Simulation summary

gas-phase reaction Al(CH2CHCH2)Cl2 → Al(CH2CHCH2)Cl + Cl by a collision-limit estimate on r2SCAN-D4//PBE0-D3(BJ) with Lindemann falloff (remark: not checked against measurements) => log10 of the upper-bound rate coefficient in s⁻¹ (300 °C, 100 Pa N2 buffer gas) -25.7
amorphous In-Ga-Zn oxide (In:Ga:Zn = 1:1:2), Zn atom (bonded to 4 O; 3.85 Å from the defect) at interstitial H (charge -1; as H on metal; nearest metals Zn at 1.7 Å, Zn at 1.7 Å, Ga at 2.5 Å, Zn at 3.0 Å and Ga at 3.2 Å) by r²SCAN (remark: such values missed their lab check; a learned potential made the glass; usually not the lowest form at this charge) => C_Q (e²qQ/h) of ⁶⁷Zn -19.7 MHz, EFG asymmetry parameter η 0.35
pristine (110) facet of rutile-phase SnO2, etch step Cl2(g) → Cl (on 1 O) + Cl (on 1 Sn) (Cl2 breaking its Cl-Cl bond), lateral cell size: 1.29 nm² by HSE06-D3(BJ)//r2SCAN+rVV10 (remark: sensitive to the slab's thickness) => calculated pre-reaction bandgap of the thin slab with surface states 2.39 eV, E_HOMO (slab, before reaction, vs. vacuum) -8.66 eV, lowest unoccupied orbital energy of the initial slab on the absolute vacuum scale -6.28 eV, calculated electronic band gap of the thin slab in the transition structure, with surface states included 2.41 eV, calculated electronic gap of the thin slab model with surface-bound products, counting surface states 2.24 eV
dissociative electron attachment to gas-phase CHFClBr yielding Cl⁻ and CHFBr by CCSD(T)//ωB97X-D3(BJ) (remark: not checked against measurements) => reaction threshold energy from thermochemistry at 0 K -0.11 eV
Al(Me-amd)I adsorbed on Al/Co-terminated CoAl(110), Me-amd: N,N'-dimethylacetamidinate by r2SCAN+rVV10//rev-vdW-DF2 (remark: the same calculation in rev-vdW-DF2 missed its lab check; a bond is so stretched that an adsorbate may be little more than its pieces; the slab's lower magnetic state isn't used) => E_form (ref. Al(s), CH4(g), NH3(g), HI(g), H2(g)) -0.25 eV
amorphous InZnO_x (In/Zn = 1/5), Zn atom (bonded to 3 O; 1.66 Å from the defect) at an O vacancy (charge 0; the missing O was bonded to 1 In and 4 Zn; nearest metals Zn at 1.7 Å, Zn at 1.7 Å, In at 2.3 Å, Zn at 2.3 Å and Zn at 2.4 Å) by HSE06 on r2SCAN geometries (remark: such values missed their lab check; a learned potential made the glass; it may ionize in a larger cell; the sign means little, as η is near 1) => C_Q (e²qQ/h) of ⁶⁷Zn -17.6 MHz
Ru(0001) with a (2×2) overlayer of 0.25 ML O in hcp hollow sites, reaction RuO4 → RuO3* + O*, 1.01 nm² periodic slab model by optB88-vdW//r2SCAN+rVV10 (remark: r2SCAN+rVV10 missed its lab check on barriers; its electronic state is in doubt) => E_TS − E(separated reactants) -2.84 eV
low-density non-crystalline SiO2, reaction Si-O + HF → Si-F + H-O of one molecule with one Si-O bond, local geometry of one site selected for a low transition state: Si–O 1.61 Å, Si–O–Si 125°, 4 O nearest neighbours at the attacked Si, 2 Si at the leaving O by rev-vdW-DF2 on r2SCAN+rVV10 geometries (remark: barely checked against measurements; the glass is a bond-switching model; probably about 0.2 eV too low, to judge by coupled cluster on molecules; the highest of 2 saddles) => transition-state energy relative to the gas-phase molecule and pristine glass 0.38 eV, energy barrier relative to the most stable pre-reaction complex at the bond 0.60 eV
dissociation of adsorbed Al(N(CH3)2)2 into adsorbed Al(N(CH3)2) and N(CH3)2 on Al/Sc-terminated Al3Sc(111) by optB88-vdW//rev-vdW-DF2 (remark: the same calculation in rev-vdW-DF2 missed its lab check) => transition-state energy relative to the adsorbed reactant 0.74 eV
amorphous InGaZnO_x (In/Ga/Zn molar ratio 2/1/3), Zn atom (bonded to 4 O; 3.28 Å from the defect) at interstitial H (charge -1; as a hydroxyl; nearest metals In at 2.5 Å, Zn at 2.7 Å, In at 2.8 Å, In at 2.8 Å and In at 3.1 Å) by r²SCAN (remark: not checked against measurements; a learned potential made the glass; it may ionize in a larger cell; metals trap two of the electrons, and in HSE06 such forms are almost never as stable as charge +1; includes a lasting rearrangement of the glass; without the cell's charged background, about 0.2 eV higher per unit of positive charge; with the core hole its sign may differ) => initial-state ΔBE(Zn 1s) vs. the Zn mean in the defect-free film 0.10 eV, change in the atom's initial-state Zn 1s binding energy on introducing the defect -0.02 eV
hydroxylated m-ZrO2(-111), bridging OH coverage 4.5 nm⁻², reaction Zr(NMe2)4 → Zr(NMe2)3* + NMe2* (Zr(NMe2)4 = tetrakis(dimethylamido)zirconium) at a full inhibitor layer of acetic acid (bound by AcOH + OH* → C2H3O2* + H2O; 4.5 per nm²), less one molecule per cell,, 1.33 nm² periodic slab model by ωB97M-V//r2SCAN+rVV10 (remark: not checked against measurements; in the adsorbed product the ligand only bridges to the surface) => reaction energy to the adsorbed products, relative to the separated reactants -0.63 eV
the gas-phase dissociation GeMe(OH)3 → Ge(OH)3 + CH3 by B2GP-PLYP-D3(BJ)//ωB97X-D3(BJ) (remark: not checked against measurements) => energy required to break the bond at T = 0 K 3.46 eV
gaseous HNO3⁺, doublet, in loosely held pieces, cation of: nitric acid by ωB97X-D3(BJ) => Hirshfeld charge of the nitrogen atom 0.51 e, spin population (Hirshfeld) of the nitrogen atom 0.00
c-In2O3, silver on the indium site (Ag_In), C2 site of the In sublattice, no net charge by r²SCAN => off-center displacement of Ag 0.16 angstrom
gas-phase reaction SiMe2(NMe2)2 → SiMe2(NMe2) + NMe2 by a collision-limit estimate on r2SCAN-D4//PBE0-D3(BJ) (remark: not checked against measurements) => upper-bound log10 k(p→∞) at 200 °C, with k in s⁻¹ -19.6, upper-bound log10 k(p→∞) at 300 °C, with k in s⁻¹ -12.7, upper-bound log10 k(p→∞) at 400 °C, with k in s⁻¹ -7.8
one N atom replacing one Al atom 1.1 Å under the Al-terminated (110) face of Al3Ti, off-site relaxation of N by RPBE on rescaled rev-vdW-DF2 geometries (remark: the same calculation in rev-vdW-DF2 missed its lab check on pure metals; metastable, as a structure with a displaced host atom lies lower) => reaction energy of N-for-Al substitution by NH3 gas, with 3/2 H2(g) and solid Al as by-products 1.79 eV, segregation energy E_seg with respect to the same type of site at a depth of 4.0 Å (negative if this site is favoured) 0.24 eV
zirconium nitride ZrN (Fm-3m), fluorine trapped by the zirconium vacancy, F with 3 Zr and 4 N neighbors by PBEsol on rescaled r2SCAN geometries (remark: not checked against measurements) => E_b of interstitial F to the vacancy (no ZPE, E_b > 0 for attraction) 1.51 eV, trapping energy of interstitial fluorine at the vacancy (positive if trapping is favourable, including r2SCAN zero-point energy) 1.53 eV
NH2NH* → NHNH* + H* on the N-terminated ε-TaN(10-11) surface by rev-vdW-DF2 (remark: not checked against measurements) => Δ_rE for separately adsorbed species -1.62 eV
the reaction RhCl(CO)2* + AlH2* → Rh(CO)2* + AlH2Cl* on Rh(111) by harmonic transition-state theory on optB88-vdW//rev-vdW-DF2 (remark: the same calculation in rev-vdW-DF2 missed its lab check on barriers; a bond is so stretched that an adsorbate may be little more than its pieces; the barrier may be far too high, as the path may not begin at the reactant's lowest pose; only an estimate, as no saddle converged; further bonds break past the saddle) => log10(k_f/s⁻¹) at 200 °C, per site at unit coverages 6.9, log10(k_f/s⁻¹) at 300 °C, per site at unit coverages 7.9, log10(k_f/s⁻¹) at 400 °C, per site at unit coverages 8.6, log10 of the reverse reaction rate per site in s⁻¹ at unit coverages and 300 °C 1.2
BaTiO3-based perovskite alloy with 1 Y on the Ti sublattice and 1 F on the O sublattice per 8 formula units, most stable configuration found, fully relaxed, P1 symmetry, pseudocubic a ≤ b ≤ c by LDA (remark: not checked against measurements; includes local shifts around the defects) => mean Ti polar displacement along the a axis 0.099 angstrom, average b-axis polar displacement of titanium atoms 0.040 angstrom, average polar displacement of Ti along c 0.060 angstrom
SiH3OC(CH3)(CHC(CH3)(O))* → SiH3* + acac* on Mo(321), acac: acetylacetonate by harmonic transition-state theory on r2SCAN+rVV10//rev-vdW-DF2 (remark: the same calculation in rev-vdW-DF2 missed its lab check on barriers; a lower, chelated state may have been missed; it probably has a faster way to split) => log10(k_f/s⁻¹) at 200 °C 11.2, log10(k_f/s⁻¹) at 300 °C 11.5, log10(k_f/s⁻¹) at 400 °C 11.8
NbVP (Pnma), r2SCAN structure, axes b < a < c by GGA-PBEsol => ballistic conductance per unit area across the (111) plane 0.635 ×10¹⁵ S/m²
organosilicate glass (SiCOH) with one methyl group to three Si (modelled as Si30C10O55H30), reaction Si-O + HCl → Si-Cl + H-O of one molecule with one Si-O bond, at one 1.62 Å bond picked for a low transition state, with the attacked Si bonded to 4 O, and the leaving O to 2 Si at an angle of 122° to the bond, before the molecule comes by r2SCAN+rVV10 (remark: the glass is a bond-switching model) => q_Bader(attacked Si) 3.26 e, leaving O Bader charge -1.63 e
reactant-side complex in the gas-phase protolytic ligand exchange NbF5 + (CH3)2NNH2 → Nb(CH3N(CH3)NH)F4 + HF, multiplicity: singlet by ωB97M-V//ωB97X-D3(BJ) (remark: not checked against measurements) => enthalpy minus the summed enthalpies of the isolated reactants, all at 298 K -129.5 kJ/mol
gas-phase reaction SiH(NMe2)3 + HF → SiF(NMe2)3 + H2 by transition-state theory on ωB97M(2)//PBE0-D3(BJ) (remark: not checked against measurements; the barrier from the reactants' complex may be much higher) => lg(k′/s⁻¹) at 200 °C and 100 Pa coreactant partial pressure, pseudo-first-order -9.9, lg(k′/s⁻¹) at 300 °C and 100 Pa coreactant partial pressure, pseudo-first-order -7.7, lg(k′/s⁻¹) at 400 °C and 100 Pa coreactant partial pressure, pseudo-first-order -6.1
clean AlN (10-10) facet, reaction H2O(g) → OH* + H* (dissociative adsorption; OH goes to the Al atom and H to the N atom) at two bonded surface atoms (bare Al and bare N), 1.23 nm² simulation cell by r2SCAN+rVV10 (remark: not checked against measurements) => reaction energy relative to the separated reactants -3.19 eV
gas-phase reaction CH3C(O)OH + SiCl(OSiH3)3 → HCl + Si(OSiH3)3(OC(O)(CH3)), second reactant: a molecular model of a chloride; surface modeled: silica by transition-state theory with Eckart tunneling on ωB97M-V//ωB97X-D3(BJ) (remark: not checked against measurements) => log10 per-collision reaction probability (HPL, 100 °C) -17.0, log10 per-collision reaction probability (HPL, 200 °C) -14.9, log10 per-collision reaction probability (HPL, 300 °C) -13.6, log10 per-collision reaction probability (HPL, 400 °C) -12.6
gas-phase dissociative electron attachment e⁻ + SiMe3Cl → SiMe2Cl⁻ + CH3 by PBE0-D3(BJ)//ωB97X-D3(BJ) (remark: not checked against measurements) => reaction threshold energy from thermochemistry at 0 K 2.44 eV
reaction NbF2Cl(g) + e⁻ → NbF2⁺(g) + Cl(g) + 2e⁻ by r2SCAN-D4//ωB97X-D3(BJ) (remark: not checked against measurements) => reaction threshold energy from thermochemistry at 0 K 12.72 eV
Si-N cleavage reaction in the SiN_x wet etch by aqueous HF (model cluster Si(NH2)3-NHSiF3), extra explicit waters: 3, etchant: 1 M, mechanism: associative by LC-ωPBE-D3(BJ)/SMD//B3LYP-D4 (remark: this method missed its lab check; in ωB97M-V/SMD it lies below a neighboring minimum, so is no barrier from that side) => ΔG(separated reactants → TS2) at 25 °C with 2 H transfers in TS2 -20.8 kJ/mol
two-atom system of uncharged Co and Rb in free space, lowest electronic state found, unrestricted calculation by scalar-relativistic MP2 (remark: unlike r2SCAN's) => N_α − N_β at R = 0.5 Å 0.00, N_α − N_β at R = 1.8 Å 0.00
gaseous TaClBr⁺, cation of: bromochlorotantalum by ωB97M-V//ωB97X-D3(BJ) => spin multiplicity of the lowest electronic state 3